Simulation summary

We ran r2SCAN on Zr3TlC [Pm-3m, #221] and found that its solar absorption efficiency of a flat surface is 50 %, its plasmonic figure of merit −ε′/ε″ at 450 nm is 0.16, its spectral reflectance at 450 nm is 62 % and its polarization-dependent reflectance difference (450 nm) is 0 points. We ran r2SCAN on ThCr2Si2-type BaNi2As2 and found that its solar absorption efficiency of a flat surface is 49 %, its plasmonic figure of merit −ε′/ε″ at 633 nm is 0.00, its spectral reflectance at 633 nm is 40 %, its visible light transmission (VLT) at 10 nm film thickness is 48 %, its polarization-dependent reflectance difference (633 nm) is 7 points and its second-highest principal plasma energy divided by the highest is 1. When Zr2Au2In [P4/mbm] is calculated with r2SCAN, the solar absorption efficiency of a flat surface is 43 %, the plasmonic figure of merit −ε′/ε″ at 633 nm is 0.00, the spectral reflectance at 633 nm is 53 %, the visible light transmission (VLT) at 10 nm film thickness is 20 %, the polarization-dependent reflectance difference (633 nm) is 8 points and the second-highest principal plasma energy divided by the highest is 0.67. When CuZrS2 [P3m1, #156] is calculated with r2SCAN, the solar absorption efficiency of a flat surface is 65 %, the plasmonic figure of merit −ε′/ε″ at 633 nm is 0.00, the spectral reflectance at 633 nm is 31 %, the visible light transmission (VLT) at 10 nm film thickness is 51 %, the polarization-dependent reflectance difference (633 nm) is 2 points and the second-highest principal plasma energy divided by the highest is 1. When rubidium auride (RbAu) [P63/mmc, #194] is calculated with r2SCAN, the solar absorption efficiency of a flat surface is 56 %, the plasmonic figure of merit −ε′/ε″ at 633 nm is 3.20, the spectral reflectance at 633 nm is 38 %, the visible light transmission (VLT) at 10 nm film thickness is 94 %, the polarization-dependent reflectance difference (633 nm) is 87 points and the second-highest principal plasma energy divided by the highest is 0.30. We ran r2SCAN on LiMgPd [P4/nmm] and found that its solar absorption efficiency of a flat surface is 25 %, its plasmonic figure of merit −ε′/ε″ at 800 nm is 1.07, its spectral reflectance at 800 nm is 78 %, its visible light transmission (VLT) at 10 nm film thickness is 41 %, its polarization-dependent reflectance difference (800 nm) is 14 points and its second-highest principal plasma energy divided by the highest is 1. When SrMg3Hg [P4/nmm] is calculated with r2SCAN, the solar absorption efficiency of a flat surface is 25 %, the plasmonic figure of merit −ε′/ε″ at 300 nm is 2.29, the spectral reflectance at 300 nm is 72 % and the visible light transmission (VLT) at 10 nm film thickness is 24 %. When YAl [Cmcm] is calculated with r2SCAN, the solar absorption efficiency of a flat surface is 47 %, the plasmonic figure of merit −ε′/ε″ at 633 nm is 0.09, the spectral reflectance at 633 nm is 52 %, the visible light transmission (VLT) at 10 nm film thickness is 36 %, the polarization-dependent reflectance difference (633 nm) is 4 points and the mean imaginary relative permittivity ε″ due to interband transitions in the 800–2500 nm range is 22.8. When Zr2Ag2Tl [I4/mmm] is calculated with r2SCAN, the solar absorption efficiency of a flat surface is 42 %, the plasmonic figure of merit −ε′/ε″ at 300 nm is 0.00, the spectral reflectance at 300 nm is 39 %, the visible light transmission (VLT) at 10 nm film thickness is 26 %, the polarization-dependent reflectance difference (300 nm) is 2 points and the second-highest principal plasma energy divided by the highest is 1. We ran r2SCAN on Ca2CdIn [Fm-3m, #225] and found that its solar absorption efficiency of a flat surface is 35 %, its plasmonic figure of merit −ε′/ε″ at 555 nm is 0.35, its spectral reflectance at 555 nm is 55 %, its visible light transmission (VLT) at 10 nm film thickness is 32 % and its polarization-dependent reflectance difference (555 nm) is 0 points. We ran r2SCAN+rVV10 on Lu4Ni2C4N [Pmm2] and found that its solar absorption efficiency of a flat surface is 55 %, its plasmonic figure of merit −ε′/ε″ at 633 nm is 0.00, its spectral reflectance at 633 nm is 47 %, its visible light transmission (VLT) at 10 nm film thickness is 35 % and its polarization-dependent reflectance difference (633 nm) is 21 points. We ran r2SCAN on SrMgHg2 [P4/mmm, #123] and found that its solar absorption efficiency of a flat surface is 24 %, its plasmonic figure of merit −ε′/ε″ at 633 nm is 1.81, its spectral reflectance at 633 nm is 80 %, its visible light transmission (VLT) at 10 nm film thickness is 43 % and its polarization-dependent reflectance difference (633 nm) is 6 points. We ran r2SCAN on SrCu2Al [R-3m, #166] and found that its solar absorption efficiency of a flat surface is 33 %, its plasmonic figure of merit −ε′/ε″ at 633 nm is 0.86, its spectral reflectance at 633 nm is 61 % and its visible light transmittance of a 10 nm thick film is 49 %. When Zr4HCl4 [R3m, #160] is calculated with r2SCAN, the solar absorption efficiency of a flat surface is 65 %, the plasmonic figure of merit −ε′/ε″ at 633 nm is 0.00, the spectral reflectance at 633 nm is 31 % and the visible light transmission (VLT) at 10 nm film thickness is 43 %. When YPt2 [Fd-3m, #227] is calculated with r2SCAN+rVV10, the solar absorption efficiency of a flat surface is 40 %, the plasmonic figure of merit −ε′/ε″ at 633 nm is 0.00, the spectral reflectance at 633 nm is 58 %, the visible light transmission (VLT) at 10 nm film thickness is 12 %, the polarization-dependent reflectance difference (633 nm) is 0 points and the mean imaginary relative permittivity ε″ due to interband transitions in the 800–2500 nm range is 39.9. We ran r2SCAN on CuThCl [P-3m1, #164] and found that its solar absorption efficiency of a flat surface is 61 % and its second-highest principal plasma energy divided by the highest is 1.